tetragonal SnS (001) in P4/nmm (23.0 Å film) was studied in LDA, where its electron affinity equals 3.8 eV. Experimentally, SnS (Pnma) has an electron affinity of 3.65 eV (single crystal, 300 K, XPS and IPES).
hexagonal Nb2GaN in P6_3/mmc was studied in PET-OMAD-S (machine-learned potential), where its enthalpy of formation equals -0.8 eV atom⁻¹.
Within r2SCAN, a substitutional Hg impurity at the Cu site in tetragonal BaCu2O2 in I4_1/amd (1 in 12) is found to have a total magnetic moment per cell of 1 μ_B and a max. atomic spin moment m_s of 0.186 μ_B.
NaLiSn2Br6 in R3 was studied in PBEsol, where its calculated largest energy gap near the Fermi level equals 2.279 eV and its calculated energy separation between the highest filled and lowest empty states equals 2.279 eV.
Within MACE-MPA-0+D3(BJ) (machine-learned potential), a substitutional Si impurity at the Sb site in stibioclaudetite (SbAsO3) (1 in 8) is found to have a substitution energy of -1.3 eV.
Within r2SCAN, a neutral C interstitial in tetragonal Ba2Al7Ge in P-4m2 (40-atom cell) is found to have a DOS within ~0.4 eV of E_F of 0.256 states/eV per atom.
Within PBEsol+D3, orthorhombic SnSi4C in Imm2 is found to have a DOS within ~0.2 eV of E_F of 0.176 states/eV per atom.
A substitutional Sn impurity at the Al site in cubic WFe4Al in F-43m (1 in 4) was studied in r2SCAN, where its lattice parameter a equals 6.759 Å, its average of the 16 shortest interatomic distances from the doping site equals 2.869 Å and its relative change in volume per atom equals 1.973 %.
Within r²SCAN+SOC, tetragonal CaCu2As2 (100) in P4/nmm (4.1 Å film) (remark: doubtful: it includes the strain energy of another functional's geometry) is found to have a γ_surf of 0.7 J/m^2.
Mn4AlFeCo2C8 in C2 was studied in PBEsol+DMFT, where its long-time d-shell moment in the paramagnet (maximum over sites) equals 0.463 μ_B, its largest instantaneous d-shell moment m_inst equals 1.913 μ_B and its quasi-particle mass in units of the bare band mass equals 1.417.
A neutral Zn-site vacancy in trigonal Mg2ZnO3 in P-3m1 (24-atom cell, from the pure elements) was studied in r2SCAN, where its formation enthalpy equals 6.0 eV.
hexagonal Nb2CuAl3 in P6_3/mmc was studied in r²SCAN+SOC, where its DOS within ~0.4 eV of E_F equals 0.312 states/eV per atom.
Ta substituting for Lu in scheelite-type LuVO4 in I41/a (1 in 4) was studied in HSE06, where its calculated energy separation between the highest filled and lowest empty states equals 1.078 eV, its total magnetic moment per cell equals 2 μ_B and its max. atomic spin moment m_s equals 0.955 μ_B.
orthorhombic ZrCuSi (001) in Pnma (14.4 Å film) was studied in r2SCAN, where its γ_surf equals 2.4 J/m^2.
trigonal SrLaZn2Si2 (11-20) in P-3m1 (6.3 Å film) was studied in r²SCAN+D4, where its DOS within ~0.2 eV of E_F equals 0.475 states/eV per atom.
A substitutional Mn impurity at the Sb site (site 1 of 3) in trigonal SbTe in P-3m1 (1 in 18) was studied in LDA (remark: doubtful: the moment doesn't fit the electron count, so bands are partly filled on this k-mesh), where its total magnetic moment per cell equals 4.222 μ_B and its max. atomic spin moment m_s equals 4.437 μ_B.